{"compound": "gaseous AsOF3⁻", "system": "doublet, anion of: trifluorooxoarsenic", "method": "ωB97X-D3(BJ)", "Hirshfeld charge on As [e]": 0.39, "Hirshfeld charge on O [e]": -0.50, "minimum Hirshfeld atomic charge q(F) [e]": -0.32, "highest Hirshfeld charge on any F atom [e]": -0.26, "Hirshfeld spin on As": 0.47, "Hirshfeld spin on O": 0.16}
{"compound": "an O vacancy near the interface of amorphous HfO2 on amorphous InGaZn4O7", "system": "5.5 Å into the amorphous InGaZn4O7 from interface 1, at a site bonded to 1 In + 3 Zn, Fermi level at the VBM of amorphous InGaZn4O7, against O2 molecules", "method": "r2SCAN meta-GGA", "remark": "one site in one model; not converged with the cell's size; not checked against measurements", "defect formation energy in charge state +1 [eV]": 2.69}
{"compound": "clean tungsten (110) surface", "system": "reaction Mo(cht)(CO)3 → C10H7MoO3* + H* (by C-H scission; Mo(cht)(CO)3 = tricarbonyl(cycloheptatriene)molybdenum), cell footprint 1.13 nm², gas pressure set to 10 Pa", "method": "transition-state theory on r2SCAN+rVV10", "remark": "this method missed its lab check on sticking probabilities; the adsorbed molecule has a nearly broken bond", "lg(r_net / s⁻¹) per site, competing pathways excluded, T = 150 °C": 4.2, "lg(r_net / s⁻¹) per site, competing pathways excluded, T = 250 °C": 4.1, "lg(r_net / s⁻¹) per site, competing pathways excluded, T = 350 °C": 4.1, "lg(r_net / s⁻¹) per site, competing pathways excluded, T = 450 °C": 4.1}
{"compound": "reaction MoH2Cp2(g) + 2 SiH4(g) → MoSi2(s) + 2 CpH(g) + 4 H2(g)", "method": "RPBE//rev-vdW-DF2", "remark": "this method missed its lab check, putting depositions too far uphill", "ΔEel for the reaction [eV]": -1.52, "reaction Gibbs energy at 200 °C with all gaseous species at partial pressures of 1 bar [eV]": -3.30, "reaction Gibbs energy at 300 °C with all gaseous species at partial pressures of 1 bar [eV]": -3.67, "reaction Gibbs energy at 400 °C with all gaseous species at partial pressures of 1 bar [eV]": -4.03}
{"compound": "bare Cu(111)", "system": "reaction Ru(EtCp)2 → C14H17Ru* + H* (by C-H scission; Ru(EtCp)2 = bis(ethylcyclopentadienyl)ruthenium) at a full inhibitor layer of HCOOH (bound by HCOOH → CHO2* + ½ H2; 6.7 per nm²), less one molecule per cell,, 1.48 nm² cell", "method": "rev-vdW-DF2//r2SCAN+rVV10", "remark": "not checked against measurements", "reaction energy from the separated reactants to the adsorbed products [eV]": 0.84}
{"compound": "amorphous Si2N2O with 1.7 NH2/nm², 3.4 OH/nm² and 3.4 NH/nm²", "system": "band of the O-H stretch of hydrogen-bonded OH bonded to Si (mixed with the N-H stretch of hydrogen-bonded NH bonded to two Si; the lower in wavenumber of 2 such; one mode per cell), cell area 1.2 nm²", "method": "r2SCAN+rVV10", "remark": "not checked against measurements; one small patch, and a learned potential made the glass", "out-of-plane IR intensity per cell [km/mol]": 18}
{"compound": "amorphous InGaZnO4 of low density (4.75 g/cm³)", "system": "Zn atom (neighbours O at 1.85 and 1.96 Å; H at 1.55 Å; nearest metal In at 3.24 Å; 1.55 Å from the defect) at interstitial H (charge -1; as H on metal; nearest metals Zn at 1.6 Å, In at 2.5 Å, Zn at 2.7 Å, Zn at 3.0 Å and In at 3.1 Å)", "method": "LAK on r2SCAN geometries", "remark": "such values missed their lab check; a learned potential made the glass; usually not the lowest form at this charge; includes a lasting rearrangement of the glass", "⁶⁷Zn quadrupolar coupling constant C_Q [MHz]": 53.6, "asymmetry parameter η of the electric field gradient tensor": 0.61}
{"compound": "Mo3Si(110) slab with one Cl atom substituted at the Mo site 0.6 Å below its Si-terminated surface", "system": "optimized geometry has Cl off its nominal site", "method": "RPBE on rescaled rev-vdW-DF2 geometries", "remark": "the same calculation in rev-vdW-DF2 missed its lab check on pure metals; metastable, as the impurity lies lower away from the site", "substitution energy of Cl for Mo (Cl referenced to gas-phase HCl minus ½ H2, Mo to solid Mo) [eV]": 1.79, "segregation energy ΔE_seg referenced to a like site 4.1 Å beneath the surface (negative values favour this site) [eV]": -3.04}
{"compound": "gas-phase reaction [Zn(nPr)2]2 → 2 Zn(nPr)2", "method": "r2SCAN-D4//PBE0-D3(BJ)", "remark": "not checked against measurements; the dimer is a loose pair", "ΔH_diss at 298 K [kJ/mol]": 28.9}
{"compound": "a-HfO2 with a surface OH coverage of 6.7 per nm²", "system": "reaction O-H* + MoCl5 → O-MoCl4* + HCl at a full inhibitor layer of 3-hexyne (bound by hexyne + H* → C6H11*; 2.5 per nm²), cell footprint 1.19 nm², gas pressure set to 10 Pa", "method": "transition-state theory on HSE06-D3(BJ)//r2SCAN+rVV10", "remark": "not checked against measurements; an unconfirmed saddle; one patch of a glass that a learned potential made; with estimated vibrations", "decadic logarithm of the reaction probability per incident molecule at 400 °C": -2.0}
{"compound": "amorphous In-Zn oxide (In:Zn = 1:3)", "system": "In atom (bonded to 5 O; 3.93 Å from the defect) at an O vacancy (charge +2; the missing O was bonded to 2 In and 2 Zn; nearest metals In at 2.2 Å, Zn at 2.5 Å, Zn at 2.5 Å, In at 2.7 Å and In at 3.2 Å)", "method": "r2SCAN meta-GGA", "remark": "such values missed their lab check, which had only other elements; a learned potential made the glass", "¹¹⁵In quadrupolar coupling constant C_Q [MHz]": -183, "asymmetry parameter η of the electric field gradient tensor": 0.67}
{"compound": "zircon-type hafnium(IV) silicate", "system": "point defect Zn_i", "method": "r2SCAN meta-GGA", "remark": "this charge state isn't settled", "nearest-neighbour Zn–O distance, charge state -4 [Å]": 1.88}
{"compound": "rutile TiO2 with 2 In for Ti and 2 interstitial Li in 8 formula units", "system": "lowest arrangement found, stress-free, space group C2, the ideal rutile cell's axes a ≤ b", "method": "PBEsol on r2SCAN+rVV10 geometries", "remark": "not checked against measurements", "average Born effective charge of O along the a axis [e]": -2.54, "average O Born charge Z* parallel to b [e]": -2.64, "Born effective charge along c averaged over all O ions [e]": -3.03, "average Born effective charge of Li along the a axis [e]": 1.11, "average Li Born charge Z* parallel to b [e]": 1.12, "Born effective charge along c averaged over all Li ions [e]": 0.87}
{"compound": "Si(OEt)4 adsorbed on bare Si(100), with buckled dimers (p(2×2))", "system": "coverage 0.85 per nm², reacted: split into SiC6H15O3 (on Si) and C2H5O (on Si), 1 Si-O and 1 C-H bonds opened and 1 Si-H bond formed", "method": "rev-vdW-DF2//r2SCAN+rVV10", "remark": "the same calculation in r2SCAN+rVV10 missed its lab check; other products may be lower", "energy of reactive adsorption from the gas phase, negative for exothermic adsorption [eV]": -2.14}
{"compound": "wurtzite Al0.67Sc0.33N(0001) thin-film capacitor with its top and bottom Al(111) electrodes shorted together", "system": "8 cation planes thick, ordered alloy with zigzag chains of the rarer cation, fcc Al strained to fit the film, abrupt single-domain model, with 1/3 H added for each outermost cation at its top interface, polarized away from the top interface", "method": "r2SCAN+rVV10", "remark": "not checked against measurements; an electrode reconstructed", "out-of-plane polarization at the film center normalized to the bulk value [%]": 101}
{"compound": "α-cristobalite SiO2(101) slab bearing 4.9 single silanols (≡Si-OH) per square nanometer of surface", "system": "band of the Si-H stretch of SiH3 bonded to O (the higher in wavenumber of 2 such; 2 modes per cell) at the reacting site before the step O-SiH3* + H2O → O-SiH2(OH)* + H2 (earlier: SiH3(NiPr2) binds at O-H and loses NiPr2 as HNiPr2), cell area 1.6 nm²", "method": "DFT (PBEsol)", "mean bond distance of the stretching bonds [Å]": 1.493}
{"compound": "amorphous WO3 with 4.1 OH/nm² (model of the native oxide on W)", "system": "MoOF4 adsorbed, 1.46 nm² supercell", "method": "transition-state theory on HSE06-D3(BJ)//r2SCAN+rVV10", "remark": "not checked against measurements; one patch of a glass that a learned potential made", "activation energy of non-dissociative desorption at 250 °C (Arrhenius) [eV]": 0.87, "log10[k_des,mol (s⁻¹)] at 150 °C": 6.7, "log10[k_des,mol (s⁻¹)] at 250 °C": 8.7, "log10[k_des,mol (s⁻¹)] at 350 °C": 10.0, "log10[k_des,mol (s⁻¹)] at 450 °C": 10.9}
{"compound": "Mo(110) with half a monolayer of O adsorbed at three-fold hollows in a (2×1) pattern", "system": "N atom (bonded to C and N, and to Mo of the surface) of intact adsorbed 1,2,4-triazole, adsorbate coverage of 0.89 per nm²", "method": "r2SCAN ΔSCF on r2SCAN+rVV10 geometries", "remark": "its lab check passed, but had no case like this", "binding energy of the N 1s photoemission line (zero at the Fermi level, calibrated using one measured line) [eV]": 400.30}
{"compound": "unsupported 6-cation-layer (100) slab cleaved from ferroelectric o-Hf0.5Zr0.5O2 (Pca21)", "system": "P ∥ c, alternating Hf/Zr planes, 2×1 cell, clean", "method": "r2SCAN+rVV10", "remark": "not checked against measurements; the k-mesh can miss a band edge", "bulk-referenced electron affinity (positive polarization face) [eV]": 3.30, "Eea relative to the bulk conduction-band edge (negatively polarised face) [eV]": 4.02}
{"compound": "fragmentation of gaseous SiHFClBr⁺ to SiHFBr⁺ and a neutral Cl atom", "method": "ωB97M-V//ωB97X-D3(BJ)", "remark": "not checked against measurements", "energy change on dissociation at 0 K [eV]": 1.77}
{"compound": "substitutional Al on Si sites at the Σ11 (113)[1-10] symmetric tilt grain boundary of fluorite-type NiSi2", "system": "A = 0.72 nm² per solute", "method": "RPBE", "remark": "not checked against measurements", "Rice-Wang change in work of separation per solute atom, solute left in its as-cleaved position (negative if embrittling) [eV]": 0.51}
{"compound": "HfF4 (100) surface", "system": "reaction Hf(OCH3)3* + F* → Hf vacancy + HfF(OCH3)3(g) at a top Hf atom (originally bonded to 6 F), 1.52 nm² surface cell", "method": "RPBE//r2SCAN+rVV10", "remark": "not checked against measurements; a state may be metastable", "E_des of the etch product [eV]": 0.66}
{"compound": "β-Si3N4(0001) surface with 6.0 NH2/nm² and 6.0 NH/nm²", "system": "reaction N-SiH2I* + N → N-SiHI* + NH (hydrogen abstraction by a radical; following N-H* + SiH2I2 → N-SiH2I* + HI; the grafted Si is bonded to one NH of the surface), 1.50 nm² supercell", "method": "transition-state theory on rev-vdW-DF2//r2SCAN+rVV10", "remark": "not checked against measurements", "log10 of the barrier-crossing rate in s⁻¹ per vacant site from the gas phase at 100 °C and 1 Torr": 4.7, "log10 of the barrier-crossing rate in s⁻¹ per vacant site from the gas phase at 200 °C and 1 Torr": 4.7, "log10 of the barrier-crossing rate in s⁻¹ per vacant site from the gas phase at 300 °C and 1 Torr": 4.7, "log10 of the barrier-crossing rate in s⁻¹ per vacant site from the gas phase at 400 °C and 1 Torr": 4.8, "decadic logarithm of the unimolecular rate constant (s⁻¹) for reaction of the adsorbed complex at 100 °C": 10.8}
{"compound": "Nb", "space_group": "Im-3m", "system": "free-standing 0.75 nm diameter [111] nanowire, 7 atoms per repeat", "method": "RPBE on rescaled r2SCAN geometries", "DOS at EF [states/(eV atom)]": 1.14}